Crystal & Space group & System & Theory & Remark & Impurity–vacancy binding energy (positive if attractive) [eV] \\
\hline
niobium diboride & P6/mmm & vacancy-assisted Au migration, on the Nb sublattice, in a pair with one Nb vacancy & PBEsol on r2SCAN geometries & not checked against measurements & 0.80 \\
zirconium(III) nitride & Fm3̄m & vacancy-assisted Be migration, on the N sublattice, in a pair with one N vacancy & RPBE on r2SCAN geometries & not checked against measurements & 0.19 \\
NbAl3 & I4/mmm & Cu migration by the vacancy mechanism, on Al's site, paired with a vacancy of Al & RPBE on r2SCAN geometries & not checked against measurements & -0.16 \\
OsAl & Pm-3m & Pt migration by the vacancy mechanism, on Al's site, paired with a vacancy of Al & PBEsol on r2SCAN geometries & not checked against measurements; a lower, disordered structure isn't counted; in the lowest pair an atom of Os has filled the Al vacancy and left its own site empty & 0.68 \\
tantalum diboride & P6/mmm & vacancy-assisted Rh migration, on the Ta sublattice, in a pair with one Ta vacancy & optB86b-vdW on r2SCAN geometries & not checked against measurements & -0.02 \\
zirconium(IV) carbide & Fm3̄m & vacancy-assisted Cr migration, on the Zr sublattice, in a pair with one Zr vacancy & RPBE on r2SCAN geometries & not checked against measurements & 1.55 \\
Al₃Ni₂ & P3̄m1 & vacancy-assisted Re migration, on the Al sublattice, in a pair with one Al vacancy & RPBE on r2SCAN geometries & not checked against measurements; the host rearranges differently round the pair and the lone vacancy; in the lowest pair an atom of Ni has filled the Al vacancy and left its own site empty & 0.29 \\
rhodium aluminide & Pm3̄m & vacancy-assisted Y migration, on the Rh sublattice, in a pair with one Rh vacancy & optB86b-vdW on r2SCAN geometries & not checked against measurements; may not be converged with the cell's size & 0.35 \\